{"compound": "cubic PdCu4Sb", "space_group": "F-43m", "system": "pressurized to 8 GPa", "method": "r²SCAN+rVV10", "volume per atom [Å³/atom]": 13.0}
{"compound": "Pb4CdTeSe4", "space_group": "I4/m", "method": "M05", "calculated electronic band gap [eV]": 1.40}
{"compound": "3R-tungsten disulfide", "system": "strained +3.6% in shear between [11-20] and [1-100]", "method": "PET-OMat-S+D3(BJ) (machine-learned potential)", "strain energy [meV/atom]": 6.802, "τ_shear [GPa]": 3.412}
{"compound": "Ba2N2Cl", "space_group": "C2/c", "method": "DFT-r2SCAN", "remark": "without LO-TO splitting", "top zone-centre optical mode [cm-1]": 1296}